DFT results

| Compound | Space group | Case | Functional | Remark | Result |
|---|---|---|---|---|---|
| SrPt2 | Fd-3m | r2SCAN structure | r2SCAN meta-GGA | - | mean Fermi velocity v_F 5.20 ×10⁵ m/s |
| amorphous In-Zn-O with In:Zn = 1:1 | - | In atom (bonded to 4 O and 1 H; to 4 O without the defect; 2.31 Å from the defect) at interstitial H (charge -1; as H on metal; nearest metals Zn at 1.6 Å, In at 2.1 Å, In at 2.3 Å, Zn at 2.6 Å and Zn at 3.1 Å) | r2SCAN meta-GGA | not checked against measurements; a learned potential made the glass; usually not the lowest form at this charge; includes a lasting rearrangement of the glass; without the cell's charged background, about 0.2 eV higher per unit of positive charge; with the core hole its sign may differ | In 1s binding energy shift without final-state effects, relative to the In average in the defect-free film 0.10 eV; change in the atom's initial-state In 1s binding energy on introducing the defect 0.04 eV |
| surface reaction Si3H8* + I* → SiH3SiH2SiH2* + HI* on the Si-terminated Mo3Si(110) surface | - | - | optB88-vdW//rev-vdW-DF2 | the same calculation in rev-vdW-DF2 missed its lab check | activation barrier with respect to the separately adsorbed reactants 1.22 eV |
| orthorhombic AsPb2Pd3 | Cmc21 | r2SCAN structure, axes c < b < a | LAK + Boltzmann transport with a constant mean free path | the same calculation in r2SCAN missed its lab check | Hall carrier concentration n_H at 295 K (from the magnitude of the mean R_H) 2.13 ×10²² cm⁻³; μ_H/λ at 295 K (mean free path λ in nm) 1.22 cm² V⁻¹ s⁻¹ |